{"formula": "SrCaGe", "sg": "F-43m", "case": "(110) surface, 13.0 Å film", "xc": "HSE", "computed E_g (direct) [eV]": 0.642}
{"formula": "IrPdSi2(010) surface", "sg": "P21/m", "case": "10.5 Å film", "xc": "HISS", "WF [eV]": 4.81}
{"formula": "BaAgI3", "sg": "C2/m", "xc": "r2SCAN+D4", "atomic volume [A^3/atom]": 40.8}
{"formula": "Zn3GaAlN4", "sg": "Cc", "case": "neutral Ga-site vacancy, 36-atom cell, from the pure elements", "xc": "SevenNet-l3i5+D3(BJ) (machine-learned potential)", "formation energy E_f [eV]": 6.02}
{"formula": "tetragonal SrCuO2", "case": "F substituting for O, 1 in 16", "xc": "HSE", "electronic density of states near the Fermi level (within about 0.4 eV) [states/eV per atom]": 0.127}
{"formula": "orthorhombic perovskite NaUO3", "xc": "Hartree-Fock", "remark": "doubtful", "computed largest gap near E_F [eV]": 14.33}
{"formula": "HfZr2", "sg": "P6/mmm", "case": "neutral antisite Zr on the Hf sublattice, 36-atom cell", "xc": "r2SCAN+SOC", "electronic density of states near the Fermi level (within about 0.4 eV) [states/eV per atom]": 0.828}
{"formula": "CaF2", "sg": "Pnma", "case": "Ba substituting for Ca, 1 in 8", "experimental value": "undoped CaF2 (Fm-3m): band gap = 12.0 eV (approximate value)", "xc": "WC", "computed largest gap near E_F [eV]": 7.234, "computed energy separation between the highest filled and lowest empty states [eV]": 7.234}